GGA-PBEsol run on single Co adatom on Ru(0001) with Ag in a quarter of its top layer (remark: the added element's arrangement is assumed) finished: nearest Ru neighbor distance at the minimum-energy binding site = 2.31 angstrom, Δz from the clean surface's topmost atom, at the most stable binding site = 1.21 angstrom, Bader charge at the most stable site = 0.09 e, adatom local spin magnetic moment, magnitude, by Hirshfeld analysis at the energetically most favorable site = 1.47 Bohr magnetons
PBE0-D3(BJ) on r2SCAN+rVV10 geometries run on a-LaAlO3, reaction Al-O + CH3OH → Al-OCH3 + H-O of one molecule with one Al-O bond, scission of one typical 1.72 Å bond, first shell of attacked Al: 4 O, of departing O: 1 Al + 2 La, O-centered angles involving this bond 127° and 127° (remark: a learned potential made the glass) finished: calculated Γ-point band gap of the cell before the molecule is introduced = 6.04 eV
r²SCAN run on gallium sesquioxide (C2/m), decohesion at a (100) layer of interstitial hydrogen atoms, β-Ga2O3-type, lattice b < c < a, β = 104°, H at 11.29/nm² or 2 per primitive surface cell, charge-neutral, 1.83 Å gap at the cut, O-terminated top and bottom (remark: not checked against measurements; the guests' form in the crystal is probably only metastable) finished: change in unrelaxed cleavage energy per H atom with respect to the pristine crystal = -0.36 eV, theoretical cohesive strength for rigid-block separation = 9.94 GPa, change in peak cohesive stress (σ_max − σ_max,pure)/σ_max,pure = -38.1 %
r²SCAN run on amorphous Ga-Zn mixed oxide with a molar Ga-to-Zn ratio of 1:2, Zn atom (neighbours O at 1.85, 1.85 and 1.91 Å; nearest metal Zn at 2.96 Å; 2.18 Å from the defect) at an O vacancy (charge +2; the missing O was bonded to 1 Ga and 2 Zn; nearest metals Zn at 1.8 Å, Ga at 1.9 Å, Zn at 2.2 Å, Ga at 3.1 Å and Zn at 3.4 Å) (remark: not checked against measurements; a learned potential made the glass; includes a lasting rearrangement of the glass; without the cell's charged background, about 0.2 eV higher per unit of positive charge; with the core hole its sign may differ) finished: Zn 1s binding energy shift in the initial-state approximation, relative to the Zn mean in the pristine film = 1.17 eV, initial-state ΔBE(Zn 1s) vs. the same atom without the defect = 1.46 eV
RPBE molecular dynamics run on bare TiN(100), one impact of a neutral 25 eV Ar atom, incident along the normal, aimed at a point 0.1 Å from the middle of the widest gap between the top atoms, on a line that passes 1.40 Å from N at the top and 1.58 Å from N at the top, slab at 0 K (remark: not checked against measurements; one trajectory, not a mean) finished: maximum depth d_max of Ar below the topmost host atom (negative above it) = -0.43 angstrom, peak slab-atom recoil energy = 3.86 eV
RPBE//rev-vdW-DF2 run on reaction AlH(Cp)* → AlH* + (Cp)* on Al-terminated NiAl(100) (remark: an adsorbate's ring lies on the surface, and has nearly left its metal; the barrier may be far too high, as the path may not begin at the reactant's lowest pose; no saddle, as the path falls straight to the products) finished: peak energy of the proposed reaction pathway with respect to the adsorbed reactant = 0.51 eV
HSE run on hafnium zirconate (Pc), Ta replacing Hf adjacent to F replacing O, chemically ordered alloy, most stable configuration at every charge state (remark: the pair may not be bound; not checked against measurements) finished: E_f(strained) − E_f(unstrained) for q = +2 at EF = E_VBM, hydrostatic ΔV/V0 = -1.5% = -27 meV, E_f(strained) − E_f(unstrained) for q = +2 at EF = E_VBM, hydrostatic ΔV/V0 = +1.5% = 8 meV, strain-induced shift in formation energy under -2% in-plane biaxial strain on (001), q = +2, EF = E_VBM = -22 meV, strain-induced shift in formation energy under +2% in-plane biaxial strain on (001), q = +2, EF = E_VBM = -65 meV, strain-induced shift in formation energy for charge state q = +2 with EF at the valence band maximum, uniaxial stress along [100], ε = -1% = 56 meV, strain-induced shift in formation energy for charge state q = +2 with EF at the valence band maximum, uniaxial stress along [100], ε = +1% = -60 meV
r2SCAN ΔSCF run on amorphous Ga-Zn mixed oxide with a molar Ga-to-Zn ratio of 5:1, O atom (of a hydroxyl; neighbours Ga at 1.87 Å (which has 4 O), Ga at 1.91 Å (4 O); H at 0.988 Å; 0.99 Å from the defect) at two interstitial H from a split H2 (charge 0; as one H on metal and a hydroxyl; the metals nearest to either H are Ga at 1.6 Å, Ga at 2.4 Å, Ga at 2.5 Å, Zn at 2.8 Å and Ga at 3.0 Å) (remark: a learned potential made the glass) finished: O 1s chemical shift in binding energy, referenced to the average of all O sites in the defect-free film = 1.78 eV
r2SCAN molecular dynamics run on clean In0.5Ga0.5As(110), recoil ejection of In from the surface, kick 50° from the outward normal at a random open azimuth to the In atom with 3 In-As bonds to the surface, 0.71 Å below the highest atom, 1.46 nm² cell at 0 K (remark: not checked against measurements; may be off, as the trajectory didn't conserve energy well; it passes close to another atom; a weaker kick sends it skimming sideways, and might free it in the end; from the kinematics of one elastic head-on hit from behind, so not a sputtering threshold) finished: min. He ion impact energy for threshold recoil = 72.6 eV, min. Ne ion impact energy for threshold recoil = 18.6 eV, min. Ar ion impact energy for threshold recoil = 12.3 eV, min. Kr ion impact energy for threshold recoil = 9.69 eV, min. Xe ion impact energy for threshold recoil = 9.49 eV, threshold electron energy for knock-on ejection = 365 keV
HSE06 at r2SCAN's lattice run on aluminium nitride, H at an interstitial site adjacent to Ca replacing Al, charge 0, Cs symmetry, local vibrational mode: the 2nd highest of 3, a bend or wag of H across its bond to N finished: harmonic wavenumber = 1058 cm⁻¹
r2SCAN+rVV10 run on polar o-phase (Pca21) ZrO2 (101) film with 8 layers of metal ions and vacuum on both sides, polar along c, each face carrying 3 NH in place of 3 O per 37 Å² (remark: not checked against measurements; includes the effect of the field from its faces' net charge; it may have no barrier to the lower form; only metastable) finished: surface excess stress per side of the slab, parallel to the 5.06 Å cell axis (negative if compressive) = -3.62 N/m, excess stress per surface transverse to the 5.06 Å cell edge (positive values tensile) = 2.77 N/m, excess shear stress per face along the 5.06 Å cell edge (absolute value) = 0.50 N/m
PBE0-D3(BJ)/SMD//B3LYP-D4 run on H3O⁺-assisted hydrolysis of In(OH)2(H2O)–AsH2 (a cluster mimicking InAs) at the In–As bond in water, 4 additional explicit water molecules, 1 M etchant, hydrolysis (remark: this method missed its lab check; the change with temperature is unreliable; the metal has fewer neighbors than in many solids, so may react far more easily than its film; the metal may hold too few waters; ωB97M-V's barriers on metals are below measured ones) finished: log10 of the Eyring rate constant per bond (s⁻¹) at 80 °C and 1 M etchant = 0.3, log10 of the Eyring rate constant per bond (s⁻¹) at 160 °C and 1 M etchant = 2.7
harmonic transition-state theory on rev-vdW-DF2 run on C–O bond scission in CO* to give C* and O* on Mo(110) at a precoverage of 6.2 Br/nm², 1.12 nm² surface supercell (remark: this method missed its lab check on clean surfaces' barriers; the barrier may be too high, as the path starts above the reactants' lowest state; any barrier to entering the layer is left out) finished: log10 γ (reaction probability per gas-phase collision with the surface, no blocking by the layer, 300 °C) = 0.0
r2SCAN+rVV10 run on bare anatase TiO2(101), band of the antisymmetric Mo-O stretch of O bonded to Mo and Ti (one mode per cell) at the reacting site after the step MoO2Cl* → MoO2* + Cl* (earlier: MoO2Cl2 dissociates at its bond to Cl), 1.2 nm² supercell (remark: such values missed their lab check in r2SCAN+rVV10; the product may have lower forms) finished: harmonic wavenumber = 769 cm⁻¹
r²SCAN run on alpha-quartz silicon(IV) oxide (P3_221), Cu at an interstitial site adjacent to C replacing O, most stable configuration of each charge state (remark: not checked against measurements) finished: relaxation volume in charge state -1 with the Fermi level at the valence band maximum = 26.3 Å3, relaxation volume in charge state -1 with the Fermi level at the conduction band minimum = 11.3 Å3, linear strain dependence of the formation energy under in-plane biaxial tension on (001), defect charge -1, Fermi level pinned at the valence band edge = -96 meV/%, lowest slope of formation energy vs. tensile strain among defect orientations, uniaxial stress along [100], charge -1, Fermi level at the valence band maximum = -55 meV/%, upper limit over orientations of the formation energy vs. tensile strain slope, uniaxial stress along [100], charge -1, Fermi energy at the valence band edge = -29 meV/%
harmonic transition-state theory on r2SCAN+rVV10//rev-vdW-DF2 run on Ni(PF3)* → Ni* + PF3* step on aluminum-terminated Ni2Al3(10-11) (remark: the same calculation in rev-vdW-DF2 missed its lab check on barriers; the barrier may be too low, as DFT didn't follow the whole path; an earlier saddle may be higher) finished: log10 k_fwd (s⁻¹) at 200 °C = 1.4, log10 k_fwd (s⁻¹) at 300 °C = 3.4, log10 k_fwd (s⁻¹) at 400 °C = 4.8
DD-PBE0 on HSE06 geometries run on elemental silicon, Cu at an interstitial site, charge 0, spin 1/2, about Td symmetry, nucleus: Si with 4 Si at 2.36 Å, 4.69 Å from the atom with the most spin, mean of 4 alike (remark: probably depends on the cell's size; the isotropic part lacks core polarization) finished: Fermi-contact hyperfine coupling a for silicon-29 = -25.0 MHz, anisotropic part b of the silicon-29 hyperfine interaction (where A∥ = a + 2b) = -0.30 MHz
r2SCAN+rVV10 run on Ta5 cluster adsorbed on clean TaC(100), lowest total energy among the structures sampled, no cluster-surface reaction (remark: this method missed its lab check; the intact adatom is only metastable) finished: average adatom–adatom binding energy per atom of the cluster, isolated-adatom reference (positive = attractive) = 1.67 eV, detachment energy of one atom to an isolated adatom = 1.43 eV
PBEsol on HSE06 geometries run on baddeleyite-type hafnium(IV) oxide, O vacancy defect adjacent to Nb replacing Hf, -3 charge state, total spin 1, O site with 3 bonds to Hf averaging 2.08 Å, approximate point group C1 (remark: the ground state is unsure) finished: net unpaired spin on all hafnium atoms combined = 0.37 electrons, net unpaired spin on all niobium atoms combined = 1.24 electrons, net unpaired spin on all oxygen atoms combined = 0.39 electrons
PBEsol ΔSCF on r2SCAN+rVV10 geometries run on hydroxylated h-La2O3(0001) with 10.0 OH nm⁻², O atom (in C4H13HfN2O; bonded to H and Hf; accepting an H bond from O) of the adsorbed product of the step O-Hf(NMe2)3* + H2O → O-Hf(NMe2)2(OH)* + HNMe2 (earlier: Hf(NMe2)4 binds at O-H and loses NMe2 as HNMe2), at a coverage of 0.83/nm² (remark: not checked against measurements; one of several forms of this termination; the surface is metastable, as it has a lower form; the product may have lower forms; a little less sure, as it converged slowly) finished: shift in O 1s core ionisation energy relative to oxygen attached to 2 H in H2O gas = -5.50 eV
PBE0-D3(BJ)//ωB97X-D3(BJ) run on gas-phase reaction Hf(CH3)2Cp2 + cyclo[OSiH2OSiH2OSiH2OSiH2] → Hf(OSiH2OSiH2OSiH2OSiH2(cyclo[CHCHCHCHCH]))(CH3)2Cp, second reactant: a molecular model of a siloxane ring of four Si; surface modeled: silica (remark: not checked against measurements; another of the model's groups binds in the highest saddle, which may lie too low) finished: 298 K activation enthalpy for the singlet channel measured from the separated-reactant asymptote = 145.0 kJ/mol
transition-state theory with Eckart tunneling on ωB97M-V//ωB97X-D3(BJ) run on exchange reaction SiHCl3(g) + In(CH3)3(g) → SiHCl2CH3(g) + In(CH3)2Cl(g) (remark: not checked against measurements) finished: log10 of the fraction of collisions leading to reaction at 100 °C (high-pressure limit) = -17.4, log10 of the fraction of collisions leading to reaction at 200 °C (high-pressure limit) = -15.1, log10 of the fraction of collisions leading to reaction at 300 °C (high-pressure limit) = -13.5, log10 of the fraction of collisions leading to reaction at 400 °C (high-pressure limit) = -12.4
RPBE//r2SCAN+rVV10 run on Ge(111), with one H on each top Ge atom, etch step (*Ge)GeH3 → *GeH + GeH2(g) (GeH2 leaving; once the site has reacted with 2 H2), 1.25 nm² cell (remark: r2SCAN+rVV10 missed its lab check on barriers; a lower path may exist; the saddle covers only part of the step) finished: activation energy = 1.36 eV, overall reaction barrier, taken as the greatest climb from any state to a later one on the energy profile including desorption = 1.36 eV
HSE06 on r2SCAN geometries run on amorphous In-Ga mixed oxide with a molar In-to-Ga ratio of 1:5, O atom (bonded to 3 Ga at 1.83 to 1.95 Å) (the 3rd highest in coupling of 3 such), quenched structure 7, no defects (remark: such values missed their lab check; a learned potential made the glass) finished: ¹⁷O quadrupole coupling constant (C_Q) = 4.74 MHz
r2SCAN+rVV10 run on O-vacancy–H complex near the interface of non-crystalline Al2O3 on SnO(001), depth in SnO = 2.7 Å, relative to interface 1 (remark: one site in one model; includes a wider rearrangement of the stack; the passivant doesn't stay bonded at the defect; an unsure charge correction; its depth differs with its charge; not checked against measurements) finished: H binding energy, EF at the valence band top of SnO, reference interstitial H 5.3 Å into SnO, positive when bound = 1.58 eV, dissociation energy to interstitial H 5.3 Å inside the SnO, Fermi level at the middle of the SnO band gap = 1.58 eV, binding energy (bound if positive) versus interstitial H at a depth of 5.3 Å in SnO, Fermi energy at the CBM of SnO = 1.58 eV
GGA-PBEsol run on polar orthorhombic (Pca21) Hf0.75Zr0.25O2 with Mg on 6.25% of the cation sites and compensating vacancies on 3.12% of the O sites, stress-free, one quasi-random Hf23Zr7Mg2O62 cell, uniform polarization reversal through the tetragonal structure (remark: the same calculation in r2SCAN+rVV10 missed its lab check; real films switch at far lower fields) finished: intrinsic switching field from the maximum slope of the energy path, forward = 11.6 MV/cm, backward-switching intrinsic Ec, from the steepest gradient of the energy–polarization path = 10.3 MV/cm
ωB97X-D3(BJ) run on reaction of BBr3 with CH3C(O)OH to form BBr2OC(CH3)(O) and HBr in the gas phase finished: distance between the newly bonded B and O atoms in the first product = 1.35 angstrom, Mayer bond index for the B-O bond formed in the first product = 1.43, Hirshfeld charge of B in the first product = 0.18 e, d(H–Br) of the new bond in the second product = 1.42 angstrom, Mayer's bond order for the new hydrogen-bromine bond in the second-listed product = 0.99
HSE06 (partly with r2SCAN force constants) + T-matrix and Boltzmann transport run on zinc telluride, Ge replacing Te, q = -2, n_def = 1 × 10²⁰ cm⁻³, no scattering by free carriers (remark: the same calculation in r2SCAN missed its lab check on dopants that give free carriers; the change in the bonds probably reaches beyond the atoms calculated) finished: mean phonon-defect scattering rate τ⁻¹ at 0.5 THz from the mass perturbation VM alone = 0.017 ns⁻¹, mean phonon-defect scattering rate τ⁻¹ at 1 THz from the mass perturbation VM alone = 0.34 ns⁻¹, mean phonon-defect scattering rate τ⁻¹ at 1.5 THz from the mass perturbation VM alone = 3.2 ns⁻¹, mean phonon-defect scattering rate τ⁻¹ at 2 THz from the mass perturbation VM alone = 8.7 ns⁻¹
transition-state theory on HSE06//r2SCAN+rVV10 with r2SCAN+rVV10's prefactor run on individual Si atom on an uncovered GaAs(110) substrate (remark: the same calculation in r2SCAN+rVV10 missed its lab check on barriers; the adatom is metastable, as it's lower once it enters or rearranges the surface) finished: hopping rate per path in the easiest direction at 25 °C = 9700 s⁻¹, hopping rate per path in the easiest direction at 100 °C = 530000 s⁻¹, hopping rate per path in the easiest direction at 250 °C = 5e+07 s⁻¹, hopping rate per path in the easiest direction at 400 °C = 6.2e+08 s⁻¹
HISS run on indium gallium zinc oxide (P2/m), Ga vacancy defect adjacent to a Zn-on-Ga antisite defect, ordered cation arrangement, net magnetization 4 μB (q = +2), 3 μB (q = +1) (remark: the same atoms are lower as another defect) finished: mass-weighted lattice relaxation ΔQ between the +2 and +1 charge states = 4.57 amu^½ Å, largest shift in atomic position between the relaxed +2 and +1 charge states = 0.30 angstrom
a collision-limit estimate on ωB97M(2)//PBE0-D3(BJ) run on the gas-phase reaction WMeF5 → WF5 + Me (remark: not checked against measurements) finished: log10 of an upper bound on the high-pressure rate constant in s⁻¹ at 300 °C = 0.3
HSE06-D3//r2SCAN+rVV10 run on TMSDMA on bare GaSb(110), molecularly adsorbed at 0.63 per nm² (remark: the same calculation in r2SCAN+rVV10 missed its lab check) finished: adsorption energy, defined as E(adsorbate/surface) − E(surface) − E(free adsorbate) = -1.19 eV